DFT results

Mg2SSe (No. 156) by DFT (r2SCAN) => volume 24.3 Å³/atom
Hf2Zr2NbC3N2 (No. 44), -1.5% (100) biaxial strain by DFT (r2SCAN) => lattice constant a 3.285 Å, lattice constant b 4.501 Å, lattice constant c 15.98 Å, density 9.786 g/cm³, mean distance to the nearest neighbour 2.250 Å, shortest distance from N to its first shell of neighbours 2.251 Å
rutile magnesium fluoride (No. 136) by DFT (PBEsol) => lowest optical phonon at the zone centre (negative if imaginary) 83.30 cm⁻¹, mean electronic relative permittivity 1.999, long-wavelength refractive index (mean over directions) 1.414, birefringence (extraordinary less ordinary index) 0.011 [measured: electronic permittivity = 1.91 (rutile), refractive index = 1.38 (at 500 nm), size of the birefringence = 0.012 (single crystal, green light, optically positive)]
manganese (No. 225) by revPBE (remark: doubtful) => density of states within about 0.2 eV of the Fermi level 1.496 states/eV per atom, mean Fermi velocity 3.955 10⁵ m/s
Mg2SiGeN4 (No. 7) by HSE06@PBE => computed smallest direct gap 5.017 eV
AlB2N3 (No. 155), external pressure of 1 GPa by hybrid DFT (HSE06) => computed smallest direct gap 3.434 eV
theta-TaN (P-6m2), +2.4% biaxial strain in the (0001) plane, other dimensions held by WC+SOC => density of states at the Fermi level 0.023 states/eV per atom
bronze-phase titanium dioxide, -1.5% (001) biaxial strain by GFN1-xTB (tight binding) => energy relative to the unstrained cell 4.628 meV/atom, mean in-plane stress, positive in tension -4.820 GPa